* Nb6C5N (P-31m): PET-OMAD-S (machine-learned potential) C44 115.4 GPa, Poisson's ratio ν_H in the Hill approximation 0.279, speed of sound (longitudinal, polycrystalline) 7.767 km/s, speed of sound (shear waves, polycrystal) 4.303 km/s, θ_D from the mean sound velocity 644.6 K
* Ag3Cd (Pm-3m): DFT (r2SCAN) C44 43.75 GPa, Poisson's ratio ν_H in the Hill approximation 0.367, speed of sound (longitudinal, polycrystalline) 3.638 km/s, speed of sound (shear waves, polycrystal) 1.668 km/s, θ_D from the mean sound velocity 213.5 K